Q: What does r2SCAN meta-GGA give for Co4Ni15Zn (P4/mmm)?
A: The largest atomic moment is 2.08 μB, the magnetisation is 0.98 T, the size of the spin polarisation at Fermi level is 67 % and the lead of parallel spins over the best other order is 9 meV per magnetic atom.

Q: What does r2SCAN meta-GGA give for Mg3W2O10 (Pbcn) (remark: the magnetic order is undecided)?
A: The largest atomic moment is 0.84 μB, the magnetisation is 0.14 T and the lead of parallel spins over the best other order is 0.0 meV per magnetic atom.

Task: estimate the r2SCAN meta-GGA result for Na3Ru4O12 (R-3).
Answer: largest atomic moment 1.18 μB, magnetisation 0.00 T and size of the spin polarisation at Fermi level 14 %

Task: estimate the HSE06 hybrid DFT result for Na2NiGa6Al20O41 (C2/m) (remark: the magnetic order is undecided).
Answer: largest atomic moment 1.68 μB and magnetisation 0.03 T

Q: What does r²SCAN+rVV10 give for Ba8Pd2Au3 (C2/m) (remark: the magnetic order is undecided)?
A: The largest atomic moment is 0.02 μB, the magnetisation is 0.02 T and the size of the spin polarisation at Fermi level is 17 %.

Q: What does r2SCAN meta-GGA give for LiCo3Al4 (Im-3m) (remark: the magnetic order is undecided)?
A: The largest atomic moment is 0.77 μB, the magnetisation is 0.00 T, the size of the spin polarisation at Fermi level is 0.00 % and the lead of parallel spins over the best other order is -2 meV per magnetic atom.

Q: What does r2SCAN meta-GGA give for NiZn5As4 (P-42m)?
A: The largest atomic moment is 0.55 μB, the magnetisation is 0.00 T, the size of the spin polarisation at Fermi level is 0.00 % and the lead of parallel spins over the best other order is -20 meV per magnetic atom.

Q: What does r2SCAN meta-GGA give for V3Ni13Cu2 (Cmmm) (remark: the magnetic order is undecided)?
A: The largest atomic moment is 0.56 μB, the magnetisation is 0.10 T, the size of the spin polarisation at Fermi level is 20 % and the lead of parallel spins over the best other order is 0.0 meV per magnetic atom.